## Hf1 N4 Ti7 (space group Imm2, orthorhombic)
MACE-MPA-0 (machine-learned potential) results
incompressibility: 200 GPa

## InSnAu4Sb2Bi4 (space group Pm)
DFT-PBEsol results
incompressibility: 75 GPa

## Ba1 Ni1 O2 (space group P3_121, trigonal)
PET-OMat-S+D3(BJ) (machine-learned potential) results
incompressibility: 84 GPa

## Ag5 Cu1 (space group Amm2, orthorhombic)
PET-MAD-S 1.6 (machine-learned potential) results
incompressibility: 92 GPa

## Au1 In4 La12 Pd1 (space group P-62m, hexagonal)
MACE-MPA-0 (machine-learned potential) results
incompressibility: 29 GPa

## Hg2 S1 Se2 Zn1 (space group Cmc2_1, orthorhombic)
DFT-PBEsol results
incompressibility: 58 GPa

## Ru2PtNiAl4 (space group P4/mmm)
DFT-PBEsol results
incompressibility: 203 GPa

## Ba3SrTiCoO8 (space group Amm2)
PET-OMat-S (machine-learned potential) results
incompressibility: 90 GPa

## Ba2Lu2CuAgS6 (space group Amm2)
PET-MAD-S 1.6+D3(BJ) (machine-learned potential) results
incompressibility: 61 GPa

## Mo1 Pd5 (space group P-62m, hexagonal)
PET-OMAD-S (machine-learned potential) results
incompressibility: 224 GPa

## Hg1 Mg1 Se2 (space group Pmn2_1, orthorhombic)
PET-OMAD-S (machine-learned potential) results
incompressibility: 47 GPa

## Au4 Ba3 Sn2 Sr1 (space group C2, monoclinic)
PET-MAD-S 1.6 (machine-learned potential) results
incompressibility: 44 GPa

## Co2PdPtNi8 (space group C2/m)
SevenNet-0 (machine-learned potential) results
incompressibility: 247 GPa

## V3PtN (space group C2/m)
PET-OMat-S (machine-learned potential) results
incompressibility: 226 GPa

## La3Pt4Zn3Cd (space group Cm)
PET-OMAD-S (machine-learned potential) results
incompressibility: 94 GPa

## Al1 Au1 Ca1 Sr1 (space group Amm2, orthorhombic)
DFT-PBEsol results
incompressibility: 35 GPa

## F2 H2 O1 V2 (space group C2/c, monoclinic)
PET-OMat-S (machine-learned potential) results
incompressibility: 58 GPa

## Lu1 O8 Sb2 Y1 (space group C2, monoclinic)
DFT-PBEsol results
incompressibility: 156 GPa

## Ba1 Cd2 Ge2 Li2 (space group R-3m, rhombohedral)
PET-MAD-S 1.6 (machine-learned potential) results
incompressibility: 38 GPa

## RuIr8 (space group I4/mmm)
DFT-PBEsol results
incompressibility: 385 GPa

## As2 La5 S1 Sc1 (space group Cm, monoclinic)
DFT-r2SCAN results
incompressibility: 47 GPa

## Cd2 P2 Ra1 (space group I4/mmm, tetragonal)
DFT-PBEsol results
incompressibility: 52 GPa

## Ba4 Ca2 Sr3 (space group C2/m, monoclinic)
DFT-PBEsol results
incompressibility: 12 GPa

## S10 Sn4 Zr1 (space group C2/m, monoclinic)
rVV10 results
incompressibility: 36 GPa